First-principles data

We ran r2SCAN+rVV10 on SiH3(NiPr2) on a Si(100)-(2×1) slab whose dimers each hold one NH2 and one H, with all NH2 on the same side of the row (non-dissociative adsorption, θ = 0.85 nm⁻²) and found that its shortest nonbonded distance from adsorbate Si to surface H is 2.75 Å and its largest change in Si-H bond length on adsorption is -0.013 Å.